First-principles data

Within HSE06+rVV10 on r²SCAN+rVV10 geometries, InSe monolayer, free-standing, with one top-side Se point vacancy and one V atom (remark: the same calculation in r2SCAN+rVV10 missed its lab check) is found to have a binding energy (at its deepest site, against the free atom, positive if bound) of 3.61 eV, an energy relative to the free atom (at the transition state for passing through) of -1.98 eV, an energy relative to an adatom on the pristine sheet (at its deepest site) of -2.25 eV and an energy relative to an adatom on the pristine sheet (at the transition state for passing through) of -0.62 eV.
A pair of substitutional sulfur atoms on the Cu sublattice of cubic Cu (space group Fm-3m, #225) (108-site supercell, 3.12 Å apart, on lattice sites 2.53 Å apart, sharing no host neighbours) was studied in PBEsol on rescaled r²SCAN geometries (remark: the same calculation in r2SCAN missed its lab check on indium's pairs in Cu and Ag; the interaction reaches far, so further shells and periodic images may matter), where its binding energy (positive if they attract) equals 0.301 eV.
Within HSE06+rVV10 on r²SCAN+rVV10 geometries, one W atom on free-standing pristine monolayer 1H-WS2 (remark: the same calculation in r2SCAN+rVV10 missed its lab check; a lower state that displaces an atom of the sheet isn't counted) is found to have a binding energy (at its deepest site, against the free atom, positive if bound) of 1.69 eV.
one Li atom on suspended single-layer 1H-WSe2 with a pair of neighbouring V_Se in the upper face was studied in HSE06+rVV10 on r²SCAN+rVV10 geometries (remark: the same calculation in r2SCAN+rVV10 missed its lab check), where its binding energy (at its deepest site, against the free atom, positive if bound) equals 2.49 eV, its energy relative to the free atom (at the transition state for passing through) equals 1.55 eV, its energy relative to an adatom on the pristine sheet (at its deepest site) equals -1.31 eV and its energy relative to an adatom on the pristine sheet (at the transition state for passing through) equals 2.73 eV.